Q: What does rev-vdW-DF2 give for Nb(CH3) adsorbed on Si-terminated NbSi2(10-12)?
A: The d_min(Nb–Si), adsorbate Nb to surface Si is 2.56 angstrom, the shortest Nb(adsorbate)–Nb(surface) bond length is 3.21 angstrom, the d(Nb–C) in the adsorbate is 2.17 angstrom and the d_max(C-H) within the adsorbate is 1.11 angstrom.